Calculated properties

DFT (r2SCAN) predicts that Th7P8 [Fm-3m] has a width of the hyperbolic range of photon energy of 0.00 eV, a chroma C* of 1, a lightness L* of 61, a redness a* of -1, a yellowness b* of -1 and a least plasma energy over polarisations of 3.63 eV.
r2SCAN+rVV10 predicts that Na8Ni3Ga4 [P-3m1] has a width of the hyperbolic range of photon energy of 0.00 eV, a chroma C* of 12, a lightness L* of 87, a redness a* of -1, a yellowness b* of 11 and a least plasma energy over polarisations of 2.57 eV.